Computed values

When an unsupported nanowire of diameter 0.76 nm with its axis along [100], made of TaC in Fm-3m (modeled as a periodic Ta9C9 cell of 18 atoms) is calculated with r2SCAN, the density of states at the Fermi level is 0.223 states/(eV atom).
We ran r2SCAN on an O atom (bonded to 3 In and 1 Ga; 2.84 Å from the defect) at interstitial H (charge -1; as a hydroxyl; nearest metals Ga at 2.4 Å, In at 2.5 Å, In at 2.8 Å, In at 3.0 Å and In at 3.6 Å) in amorphous In-Ga-Zn-O (In:Ga:Zn = 3:2:1) (remark: such values missed their lab check; a learned potential made the glass; it may ionize in a larger cell; metals trap two of the electrons, and in HSE06 such forms are almost never as stable as charge +1; the sign means little, as η is near 1) and found that its quadrupole coupling C_Q of ¹⁷O is 2.13 MHz and its field-gradient asymmetry η is 0.93.
We ran ωB97X-D3(BJ) on the abstraction reaction Nb(CH3)3Cl2 + H → Nb(CH2)(CH3)2Cl2 + H2 in the gas phase and found that its H-H distance (new bond in the second product) is 0.76 Å and its H-H Mayer bond order (new bond in the second product) is 1.00.
When the aqueous cleavage of the Si-Si bond of SiF2-Si on an edge of a ten-atom cage cut from silicon and capped with H, as on a (100) face (a cluster model of silicon) by HF2⁻ with NH4⁺ (3 further explicit waters, etchant at 1 mol/L, its parts already together, an alternative to the lowest path found, associative path) is calculated with LC-ωPBE-D3(BJ)/SMD//B3LYP-D4 (remark: this method missed its lab check; rough, as a constrained structure stands in for a saddle), the Gibbs energy barrier at 25 °C (largest rise from the reactants or any minimum reached first) is 71.4 kJ/mol.
When the reaction O-AlMeCl* + N2O → O-AlCl(OMe)* + N2 (oxidant's insertion; following O-H* + AlMe2Cl → O-AlMeCl* + CH4; the grafted Al is bonded to one O and one OH of the surface) on α-cristobalite SiO2(101) with 4.9 single silanols per nm² (1.63 nm² cell) is calculated with RPBE//r2SCAN+rVV10 (remark: not checked against measurements), the activation barrier (from the adsorbed state) is 1.90 eV, the transition-state energy (relative to the separated reactants) is 1.95 eV, the reverse barrier (from the adsorbed products) is 4.83 eV and the overall barrier (largest rise from any state to a later one, desorption included) is 1.95 eV.
When a substitutional gallium impurity at the germanium site in argutite (GeO2) (charge 0, spin 1/2, about Cs symmetry, nucleus: O with 3 Ge at 1.89 to 1.90 Å, 2.64 Å from the atom with the most spin, mean of 2 alike) is calculated with HSE06, the net p spin on the atom (in its PAW sphere) is 0.027 electrons.
When Al_Zr near the a-ZrO2/a-Al2O3 interface (layer: amorphous ZrO2, distance from interface 1: 1.3 Å, bonded atoms: 7 O) is calculated with TASK (remark: one site in one model; involves a charge at which the stack's own anions bond to each other; not converged with the cell's size; the same calculation in HSE06 missed its lab check), the effective correlation energy U (charge +1) is 1.12 eV and the effective correlation energy U (charge 0) is -1.46 eV.
When thermal ALD of TiSi2 from Ti(CH3CH(CH3)O)4 with subsequent SiH2I2 doses, on the (021) face (a < c < b) of C49-TiSi2 terminated by Si (doses: 10 Pa for 2 s then 100 Pa for 10 s, with 5 s purges) is calculated with a mean-field microkinetic model on optB88-vdW//rev-vdW-DF2 (worse than guessing on published processes) (remark: this model missed its lab check; growth from the precursor alone may be false; the model has no sink for the precursor's carbon, so any that stays limits growth; some by-products' volatility is assumed; no growth of TiSi2, with solid SiC favoured; that may be false, as this functional puts deposition too far uphill), the net Si growth per cycle (100 °C) is 0.00 atoms/nm², the net Ti growth per cycle (100 °C) is 0.00 atoms/nm², the net Si growth per cycle (300 °C) is 0.00 atoms/nm², the net Ti growth per cycle (300 °C) is 0.00 atoms/nm², the net Si growth per cycle (400 °C) is 0.00 atoms/nm² and the net Ti growth per cycle (400 °C) is 0.00 atoms/nm².
When NH2NH adsorbed on the Rh(111) surface with 1.9 preadsorbed Cp ligands per nm² (surface cell area 1.57 nm²) is calculated with rev-vdW-DF2, the net Bader charge on the adsorbate is -0.20 e, the work function change on adsorption is -0.42 eV and the highest harmonic wavenumber of the adsorbate is 3361 cm-1.
When the etch step CH3F(g) → CH3 (on 1 Ni) + F (on 1 Ni) (CH3F breaking its C-F bond) on adsorbate-free NiO(100) (1.38 nm² surface cell) is calculated with transition-state theory on rev-vdW-DF2//r2SCAN+rVV10 (remark: not checked against measurements; no Hubbard U), the log10 of the rate of crossing the barrier in s⁻¹ (from the gas at 1 Torr, per free site, 25 °C) is -17.1, the log10 of the rate of crossing the barrier in s⁻¹ (from the gas at 1 Torr, per free site, 250 °C) is -8.2, the log10 of the rate of crossing the barrier in s⁻¹ (from the gas at 1 Torr, per free site, 600 °C) is -3.1, the log10 of the rate constant of crossing the barrier in s⁻¹ (from the adsorbed state, 25 °C) is -11.4, the log10 of the rate constant of crossing the barrier in s⁻¹ (from the adsorbed state, 250 °C) is -0.6 and the log10 of the rate constant of crossing the barrier in s⁻¹ (from the adsorbed state, 600 °C) is 5.3.
When a defect pair of a hydrogen interstitial and a substitutional calcium impurity at the yttrium site in bixbyite Y2O3 (C1 geometry, q = 0) is calculated with PBEsol at r2SCAN's lattice, the bond length H-O (at the defect) is 1.002 Å and the distance H···O (to the nearest acceptor that the defect's H faces) is 1.924 Å.
We ran PBEsol on the band of the in-plane vibration of H bonded to three Ir (the 2nd highest in wavenumber of 3 such; one mode per cell) at the reacting site after the step SiH3* → SiH2* + H* (earlier: SiH4 dissociates at its bond to H) on bare Ir(111) (1.0 nm² cell) (remark: not checked against measurements; one H had left the Si atom beforehand, which the equation doesn't show; the product may have lower forms) and found that its infrared intensity (per cell, field normal to the surface) is 0.1 km/mol.
We ran r2SCAN on substitutional niobium on an ruthenium site in a-Ru50Zr50 (mean across local environments, one per site) (remark: not checked against measurements; a learned potential made the glass; sites were chosen for an easy hop of the host's atom) and found that its barrier to hop into a neighbouring Ru vacancy is 1.26 eV.
When one He atom in amorphous GeSe2 (at one cell's bottleneck, centred 2.21 Å from the nearest atom of the undisturbed glass, closest contact He to Se 2.81 Å) is calculated with r2SCAN+rVV10 (remark: not checked against measurements; a learned potential made the glass), the barrier to permeation (highest point of the easiest path through the glass, relative to the free gas) is 0.32 eV, the barrier to diffusion (highest point of the easiest path through the glass, relative to the lowest site) is 0.35 eV and the zero-point correction to the barrier to permeation is 0.04 eV.
When an In atom (bonded to 5 O; 2.86 Å from the defect) at an O vacancy (charge +2; the missing O was bonded to 1 In and 3 Zn; nearest metals Zn at 2.0 Å, Zn at 2.1 Å, Zn at 2.5 Å, In at 2.8 Å and In at 2.9 Å) in amorphous In-Zn oxide (In:Zn = 1:2) is calculated with r2SCAN (remark: not checked against measurements; a learned potential made the glass; includes a lasting rearrangement of the glass; without the cell's charged background, about 0.2 eV higher per unit of positive charge; with the core hole its sign may differ), the initial-state In 1s binding-energy shift (relative to its element's mean in the defect-free film) is 0.21 eV and the initial-state In 1s binding-energy shift (relative to the same atom without the defect) is -0.06 eV.
We ran rev-vdW-DF2 on HCO* → CH* + O* on Al/Cu-terminated θ-CuAl2(101) (remark: this method missed its lab check; the surface itself rearranges) and found that its activation barrier from the adsorbed reactant is 0.13 eV.